Formula	Symmetry	Case	Theory	Remark	Result
Mg2 O3 Sr1	Immm, no. 71	p-type transport	HSE06 with spin–orbit coupling	-	Seebeck coefficient at 300 K and a carrier concentration of 1e+18 cm⁻³ 513 μV/K; Seebeck coefficient at 300 K and a carrier concentration of 1e+19 cm⁻³ 317 μV/K; Seebeck coefficient at 300 K and a carrier concentration of 1e+20 cm⁻³ 141 μV/K; Seebeck coefficient at 300 K and a carrier concentration of 1e+21 cm⁻³ 64 μV/K
Br2 Pd1 Se6	P-1, no. 2	p-type transport	HSE06 with spin–orbit coupling	-	Seebeck coefficient at 300 K and a carrier concentration of 1e+18 cm⁻³ 549 μV/K; Seebeck coefficient at 300 K and a carrier concentration of 1e+19 cm⁻³ 352 μV/K; Seebeck coefficient at 300 K and a carrier concentration of 1e+20 cm⁻³ 169 μV/K; Seebeck coefficient at 300 K and a carrier concentration of 1e+21 cm⁻³ 56 μV/K
brannerite CdV2O6	-	p-type transport	HSE06 with spin–orbit coupling	-	Seebeck coefficient at 300 K and a carrier concentration of 1e+18 cm⁻³ 603 μV/K; Seebeck coefficient at 300 K and a carrier concentration of 1e+19 cm⁻³ 405 μV/K; Seebeck coefficient at 300 K and a carrier concentration of 1e+20 cm⁻³ 216 μV/K; Seebeck coefficient at 300 K and a carrier concentration of 1e+21 cm⁻³ 85 μV/K
Al1 In1 O3	R-3, no. 148	n-type carriers	r2SCAN with spin–orbit coupling	-	Seebeck coefficient at 300 K and a carrier concentration of 1e+18 cm⁻³ -342 μV/K; Seebeck coefficient at 300 K and a carrier concentration of 1e+19 cm⁻³ -159 μV/K; Seebeck coefficient at 300 K and a carrier concentration of 1e+20 cm⁻³ -44 μV/K
As2 O7 Sr1 Zn1	P21/c, no. 14	n-type carriers	r2SCAN with spin–orbit coupling	-	Seebeck coefficient at 300 K and a carrier concentration of 1e+18 cm⁻³ -388 μV/K; Seebeck coefficient at 300 K and a carrier concentration of 1e+19 cm⁻³ -199 μV/K; Seebeck coefficient at 300 K and a carrier concentration of 1e+20 cm⁻³ -62 μV/K
Lu2 O2 S1	P-3m1, no. 164	n-type carriers	HSE06 with spin–orbit coupling	-	Seebeck coefficient at 300 K and a carrier concentration of 1e+18 cm⁻³ -420 μV/K; Seebeck coefficient at 300 K and a carrier concentration of 1e+19 cm⁻³ -235 μV/K; Seebeck coefficient at 300 K and a carrier concentration of 1e+20 cm⁻³ -118 μV/K; Seebeck coefficient at 300 K and a carrier concentration of 1e+21 cm⁻³ -38 μV/K
Bi1 O3 Sb1	Pnnm, no. 58	p-type transport	HSE06 with spin–orbit coupling	-	Seebeck coefficient at 300 K and a carrier concentration of 1e+18 cm⁻³ 698 μV/K; Seebeck coefficient at 300 K and a carrier concentration of 1e+19 cm⁻³ 500 μV/K; Seebeck coefficient at 300 K and a carrier concentration of 1e+20 cm⁻³ 304 μV/K; Seebeck coefficient at 300 K and a carrier concentration of 1e+21 cm⁻³ 126 μV/K
SrCuSb	P63/mmc	electrons	HSE06 with spin–orbit coupling	-	Seebeck coefficient at 300 K and a carrier concentration of 1e+18 cm⁻³ -495 μV/K; Seebeck coefficient at 300 K and a carrier concentration of 1e+19 cm⁻³ -431 μV/K; Seebeck coefficient at 300 K and a carrier concentration of 1e+20 cm⁻³ -242 μV/K; Seebeck coefficient at 300 K and a carrier concentration of 1e+21 cm⁻³ -93 μV/K
Pd5InAs	P4/mmm	electrons	r2SCAN with spin–orbit coupling	The undoped crystal's own electrons and holes change the coefficient by 10 μV/K or more up to 10²¹ per cm³ at 300 K, up to 10²¹ at 600 K and up to 10²¹ at 900 K, and the second set's often at heavier doping and lower temperature too. Those values hang on the overlap, and on giving electrons and holes the same relaxation time. r2SCAN can close a real gap	Seebeck coefficient at 300 K and a carrier concentration of 1e+18 cm⁻³ -2 μV/K; Seebeck coefficient at 300 K and a carrier concentration of 1e+19 cm⁻³ -2 μV/K; Seebeck coefficient at 300 K and a carrier concentration of 1e+20 cm⁻³ -2 μV/K; Seebeck coefficient at 300 K and a carrier concentration of 1e+21 cm⁻³ -2 μV/K
4H-SnS2	-	n-type carriers	HSE06 with spin–orbit coupling	-	Seebeck coefficient at 300 K and a carrier concentration of 1e+18 cm⁻³ -487 μV/K; Seebeck coefficient at 300 K and a carrier concentration of 1e+19 cm⁻³ -292 μV/K; Seebeck coefficient at 300 K and a carrier concentration of 1e+20 cm⁻³ -120 μV/K; Seebeck coefficient at 300 K and a carrier concentration of 1e+21 cm⁻³ -36 μV/K
RbLaF4	Pnma	electrons	r2SCAN with spin–orbit coupling	The electrons are so heavy that they may hop rather than move in bands, which the calculation assumes	Seebeck coefficient at 300 K and a carrier concentration of 1e+18 cm⁻³ -855 μV/K; Seebeck coefficient at 300 K and a carrier concentration of 1e+19 cm⁻³ -656 μV/K; Seebeck coefficient at 300 K and a carrier concentration of 1e+20 cm⁻³ -458 μV/K; Seebeck coefficient at 300 K and a carrier concentration of 1e+21 cm⁻³ -257 μV/K
Ga1 S2	P-1, no. 2	n-type carriers	r2SCAN with spin–orbit coupling	-	Seebeck coefficient at 300 K and a carrier concentration of 1e+18 cm⁻³ -433 μV/K; Seebeck coefficient at 300 K and a carrier concentration of 1e+19 cm⁻³ -243 μV/K; Seebeck coefficient at 300 K and a carrier concentration of 1e+20 cm⁻³ -107 μV/K; Seebeck coefficient at 300 K and a carrier concentration of 1e+21 cm⁻³ -38 μV/K
Sr3Ga2P4	Pnnm	electrons	r2SCAN with spin–orbit coupling	The undoped crystal's own electrons and holes change the coefficient by 10 μV/K or more up to 10¹⁸ per cm³ at 900 K, and the second set's often at heavier doping and lower temperature too. Those values hang on the gap, and on giving electrons and holes the same relaxation time. r2SCAN usually makes a gap too narrow. HSE06 gives these bands a gap of 1.20 eV	Seebeck coefficient at 300 K and a carrier concentration of 1e+18 cm⁻³ -490 μV/K; Seebeck coefficient at 300 K and a carrier concentration of 1e+19 cm⁻³ -295 μV/K; Seebeck coefficient at 300 K and a carrier concentration of 1e+20 cm⁻³ -120 μV/K; Seebeck coefficient at 300 K and a carrier concentration of 1e+21 cm⁻³ -16 μV/K
PrBi2O4Cl	P4/mmm	holes	r2SCAN with spin–orbit coupling	-	Seebeck coefficient at 300 K and a carrier concentration of 1e+18 cm⁻³ 599 μV/K; Seebeck coefficient at 300 K and a carrier concentration of 1e+19 cm⁻³ 402 μV/K; Seebeck coefficient at 300 K and a carrier concentration of 1e+20 cm⁻³ 213 μV/K; Seebeck coefficient at 300 K and a carrier concentration of 1e+21 cm⁻³ 88 μV/K
C2 N2 S2 Sr1	C2/c, no. 15	p-type transport	HSE06 with spin–orbit coupling	-	Seebeck coefficient at 300 K and a carrier concentration of 1e+18 cm⁻³ 663 μV/K; Seebeck coefficient at 300 K and a carrier concentration of 1e+19 cm⁻³ 465 μV/K; Seebeck coefficient at 300 K and a carrier concentration of 1e+20 cm⁻³ 268 μV/K; Seebeck coefficient at 300 K and a carrier concentration of 1e+21 cm⁻³ 89 μV/K
Ge3 La1 Ti1	P63/mmc, no. 194	n-type carriers	r2SCAN with spin–orbit coupling	The undoped crystal's own electrons and holes change the coefficient by 10 μV/K or more up to 10²¹ per cm³ at 300 K, up to 10²¹ at 600 K and up to 10²¹ at 900 K, and the second set's often at heavier doping and lower temperature too. Those values hang on the overlap, and on giving electrons and holes the same relaxation time. HSE06 gives these bands no gap	Seebeck coefficient at 300 K and a carrier concentration of 1e+18 cm⁻³ -6 μV/K; Seebeck coefficient at 300 K and a carrier concentration of 1e+19 cm⁻³ -6 μV/K; Seebeck coefficient at 300 K and a carrier concentration of 1e+20 cm⁻³ -7 μV/K; Seebeck coefficient at 300 K and a carrier concentration of 1e+21 cm⁻³ -11 μV/K
P3 Sr1	C2/m, no. 12	p-type transport	r2SCAN with spin–orbit coupling	The undoped crystal's own electrons and holes change the coefficient by 10 μV/K or more up to 10¹⁹ per cm³ at 300 K, up to 10²⁰ at 600 K and up to 10²⁰ at 900 K, and the second set's often at heavier doping and lower temperature too. Those values hang on the gap, and on giving electrons and holes the same relaxation time. r2SCAN can close a real gap. HSE06 gives these bands a gap of 0.31 eV	Seebeck coefficient at 300 K and a carrier concentration of 1e+18 cm⁻³ 58 μV/K; Seebeck coefficient at 300 K and a carrier concentration of 1e+19 cm⁻³ 146 μV/K; Seebeck coefficient at 300 K and a carrier concentration of 1e+20 cm⁻³ 93 μV/K; Seebeck coefficient at 300 K and a carrier concentration of 1e+21 cm⁻³ 15 μV/K
cubic FeSe2	-	n-type carriers	HSE06 with spin–orbit coupling	-	Seebeck coefficient at 300 K and a carrier concentration of 1e+18 cm⁻³ -383 μV/K; Seebeck coefficient at 300 K and a carrier concentration of 1e+19 cm⁻³ -195 μV/K; Seebeck coefficient at 300 K and a carrier concentration of 1e+20 cm⁻³ -60 μV/K
OsSbTe	P21/c	holes	r2SCAN with spin–orbit coupling	The undoped crystal's own electrons and holes change the coefficient by 10 μV/K or more up to 10¹⁹ per cm³ at 900 K, and the second set's often at heavier doping and lower temperature too. Those values hang on the gap, and on giving electrons and holes the same relaxation time. r2SCAN usually makes a gap too narrow. HSE06 gives these bands a gap of 1.34 eV	Seebeck coefficient at 300 K and a carrier concentration of 1e+18 cm⁻³ 620 μV/K; Seebeck coefficient at 300 K and a carrier concentration of 1e+19 cm⁻³ 423 μV/K; Seebeck coefficient at 300 K and a carrier concentration of 1e+20 cm⁻³ 235 μV/K; Seebeck coefficient at 300 K and a carrier concentration of 1e+21 cm⁻³ 95 μV/K
Ge1 Te4 Zr1	Cmc21, no. 36	n-type carriers	r2SCAN with spin–orbit coupling	The undoped crystal's own electrons and holes change the coefficient by 10 μV/K or more up to 10¹⁹ per cm³ at 600 K and up to 10¹⁹ at 900 K, and the second set's often at heavier doping and lower temperature too. Those values hang on the gap, and on giving electrons and holes the same relaxation time. r2SCAN usually makes a gap too narrow. HSE06 gives these bands a gap of 0.62 eV	Seebeck coefficient at 300 K and a carrier concentration of 1e+18 cm⁻³ -456 μV/K; Seebeck coefficient at 300 K and a carrier concentration of 1e+19 cm⁻³ -264 μV/K; Seebeck coefficient at 300 K and a carrier concentration of 1e+20 cm⁻³ -117 μV/K; Seebeck coefficient at 300 K and a carrier concentration of 1e+21 cm⁻³ -30 μV/K
Ca1 F1 Sb1 Zn1	P4/nmm, no. 129	n-type carriers	HSE06 with spin–orbit coupling	-	Seebeck coefficient at 300 K and a carrier concentration of 1e+18 cm⁻³ -371 μV/K; Seebeck coefficient at 300 K and a carrier concentration of 1e+19 cm⁻³ -185 μV/K; Seebeck coefficient at 300 K and a carrier concentration of 1e+20 cm⁻³ -45 μV/K
Se1 Te1 Zn2	R3m, no. 160	n-type carriers	HSE06 with spin–orbit coupling	-	Seebeck coefficient at 300 K and a carrier concentration of 1e+18 cm⁻³ -246 μV/K; Seebeck coefficient at 300 K and a carrier concentration of 1e+19 cm⁻³ -89 μV/K; Seebeck coefficient at 300 K and a carrier concentration of 1e+20 cm⁻³ -25 μV/K
LaInOSe2	P4/nmm	electrons	HSE06 with spin–orbit coupling	-	Seebeck coefficient at 300 K and a carrier concentration of 1e+18 cm⁻³ -513 μV/K; Seebeck coefficient at 300 K and a carrier concentration of 1e+19 cm⁻³ -315 μV/K; Seebeck coefficient at 300 K and a carrier concentration of 1e+20 cm⁻³ -125 μV/K; Seebeck coefficient at 300 K and a carrier concentration of 1e+21 cm⁻³ -58 μV/K
Ca2 O8 Se3	P-1, no. 2	p-type transport	HSE06 with spin–orbit coupling	The holes are so heavy that they may hop rather than move in bands, which the calculation assumes	Seebeck coefficient at 300 K and a carrier concentration of 1e+18 cm⁻³ 721 μV/K; Seebeck coefficient at 300 K and a carrier concentration of 1e+19 cm⁻³ 522 μV/K; Seebeck coefficient at 300 K and a carrier concentration of 1e+20 cm⁻³ 325 μV/K; Seebeck coefficient at 300 K and a carrier concentration of 1e+21 cm⁻³ 130 μV/K
Sr3AlHO4	I4/mcm	holes	r2SCAN with spin–orbit coupling	-	Seebeck coefficient at 300 K and a carrier concentration of 1e+18 cm⁻³ 703 μV/K; Seebeck coefficient at 300 K and a carrier concentration of 1e+19 cm⁻³ 505 μV/K; Seebeck coefficient at 300 K and a carrier concentration of 1e+20 cm⁻³ 310 μV/K; Seebeck coefficient at 300 K and a carrier concentration of 1e+21 cm⁻³ 134 μV/K
Be1 Mg1 Te2	Pmn21, no. 31	p-type transport	HSE06 with spin–orbit coupling	-	Seebeck coefficient at 300 K and a carrier concentration of 1e+18 cm⁻³ 413 μV/K; Seebeck coefficient at 300 K and a carrier concentration of 1e+19 cm⁻³ 226 μV/K; Seebeck coefficient at 300 K and a carrier concentration of 1e+20 cm⁻³ 95 μV/K; Seebeck coefficient at 300 K and a carrier concentration of 1e+21 cm⁻³ 31 μV/K
Ba2 O2 Se1 Te1 Zn2	P3m1, no. 156	n-type carriers	r2SCAN with spin–orbit coupling	-	Seebeck coefficient at 300 K and a carrier concentration of 1e+18 cm⁻³ -354 μV/K; Seebeck coefficient at 300 K and a carrier concentration of 1e+19 cm⁻³ -173 μV/K; Seebeck coefficient at 300 K and a carrier concentration of 1e+20 cm⁻³ -44 μV/K
BaGa2Se2S2	Cccm	holes	r2SCAN with spin–orbit coupling	-	Seebeck coefficient at 300 K and a carrier concentration of 1e+18 cm⁻³ 523 μV/K; Seebeck coefficient at 300 K and a carrier concentration of 1e+19 cm⁻³ 327 μV/K; Seebeck coefficient at 300 K and a carrier concentration of 1e+20 cm⁻³ 152 μV/K; Seebeck coefficient at 300 K and a carrier concentration of 1e+21 cm⁻³ 35 μV/K
SrAg2SnS4	I222	holes	HSE06 with spin–orbit coupling	-	Seebeck coefficient at 300 K and a carrier concentration of 1e+18 cm⁻³ 395 μV/K; Seebeck coefficient at 300 K and a carrier concentration of 1e+19 cm⁻³ 205 μV/K; Seebeck coefficient at 300 K and a carrier concentration of 1e+20 cm⁻³ 65 μV/K
Ba1 O2 Sn1	P21/c, no. 14	n-type carriers	r2SCAN with spin–orbit coupling	-	Seebeck coefficient at 300 K and a carrier concentration of 1e+18 cm⁻³ -466 μV/K; Seebeck coefficient at 300 K and a carrier concentration of 1e+19 cm⁻³ -272 μV/K; Seebeck coefficient at 300 K and a carrier concentration of 1e+20 cm⁻³ -112 μV/K; Seebeck coefficient at 300 K and a carrier concentration of 1e+21 cm⁻³ -31 μV/K
H3 N1 Na1 O3 P1	P63, no. 173	p-type transport	HSE06 with spin–orbit coupling	The holes are so heavy that they may hop rather than move in bands, which the calculation assumes	Seebeck coefficient at 300 K and a carrier concentration of 1e+18 cm⁻³ 786 μV/K; Seebeck coefficient at 300 K and a carrier concentration of 1e+19 cm⁻³ 588 μV/K; Seebeck coefficient at 300 K and a carrier concentration of 1e+20 cm⁻³ 390 μV/K; Seebeck coefficient at 300 K and a carrier concentration of 1e+21 cm⁻³ 193 μV/K
F1 O3 Tc1	P21/c, no. 14	p-type transport	r2SCAN with spin–orbit coupling	The holes are so heavy that they may hop rather than move in bands, which the calculation assumes	Seebeck coefficient at 300 K and a carrier concentration of 1e+18 cm⁻³ 761 μV/K; Seebeck coefficient at 300 K and a carrier concentration of 1e+19 cm⁻³ 563 μV/K; Seebeck coefficient at 300 K and a carrier concentration of 1e+20 cm⁻³ 366 μV/K; Seebeck coefficient at 300 K and a carrier concentration of 1e+21 cm⁻³ 178 μV/K